Computed values

crystal; symmetry; system; theory; result
CsGeBr₂Cl; Cm, no. 8; gap: HSE06, wavelength: 589, thickness: 500; r2SCAN with independent particles and HSE06's gap; "spread of the absorption onset energy E_onset between polarisations 0.52 eV; α(589 nm) 4.59 per μm; maximum theoretical power conversion efficiency (PCE) of a solar absorber layer 500 nm thick 26.8 %; electronic contribution to the relative permittivity at the independent-particle level 4.76"
Cs₂SiH₂Br₄; I4/mmm, no. 139; gap: G0W0, wavelength: 589, thickness: 500; r2SCAN+rVV10 with independent particles and G0W0's gap; "spread of the absorption onset energy E_onset between polarisations 0.12 eV; α(589 nm) 0.00 per μm; electronic contribution to the relative permittivity at the independent-particle level 2.65; V-number 54.0"
CsTlCl₃; Fm3̄m, no. 225; gap: HSE06, wavelength: 1064, thickness: 500; r2SCAN+rVV10 with independent particles and HSE06's gap; "spread of the absorption onset energy E_onset between polarisations 0.00 eV; α(1064 nm) 0.00 per μm; maximum theoretical power conversion efficiency (PCE) of a solar absorber layer 500 nm thick 12.2 %; electronic contribution to the relative permittivity at the independent-particle level 4.31"
KP4N7; Pnma; gap: HSE06, wavelength: 589, thickness: 500; r2SCAN with independent particles and HSE06's gap; "spread of the absorption onset energy E_onset between polarisations 0.32 eV; α(589 nm) 0.00 per μm; electronic contribution to the relative permittivity at the independent-particle level 3.74; V-number 47.5"
CsAu3S2; P-3m1; gap: HSE06, wavelength: 1550, thickness: 500; r2SCAN+rVV10 with independent particles and HSE06's gap; "spread of the absorption onset energy E_onset between polarisations 0.06 eV; α(1550 nm) 0.00 per μm; maximum theoretical power conversion efficiency (PCE) of a solar absorber layer 500 nm thick 8.1 %; electronic contribution to the relative permittivity at the independent-particle level 5.94"
tetragonal inverse spinel Mg₂SnO₄; -; gap: G0W0, wavelength: 589, thickness: 500; r2SCAN with independent particles and G0W0's gap; "spread of the absorption onset energy E_onset between polarisations 0.01 eV; α(589 nm) 0.00 per μm; electronic contribution to the relative permittivity at the independent-particle level 2.96; V-number 58.6"